Computed values

| Crystal | Symmetry | System | Functional | Remark | Result |
|---|---|---|---|---|---|
| monoclinic ordered IrNiGe1.5Si0.5 | Pm | - | DFT-LDA | doubtful: it includes the strain energy of another functional's geometry | E_f -0.4 eV atom⁻¹ |
| hexagonal InPt2 | P63/mmc | at a pressure of 15 GPa | HSE06 hybrid DFT | - | atomic volume 16 Å3/atom |
| trigonal ZrY2N3 | P-3m1 | - | MACE-MPA-0 (machine-learned potential) | - | atomic volume 14 Å3/atom |
| monoclinic AgKRbP | P21/m | - | DFT-LDA | - | calculated energy gap 1.1 eV |
| TiCoGe | P-62m | at 10 GPa | MS2 | - | magnetic moment 0.3 μB/atom |
| monoclinic Sc4AsS4 | C2/m | +3% strain applied along the [100] axis | DFT (PBEsol) | - | calculated energy gap 0.0 eV |
| hexagonal AlAu2Zr | P63/mmc | - | r2SCAN meta-GGA | - | E_f -0.6 eV atom⁻¹ |
| triclinic K2BeSiTeSe3 | P1 | - | PET-MAD-S 1.6 (machine-learned potential) | - | E_f -1.0 eV atom⁻¹ |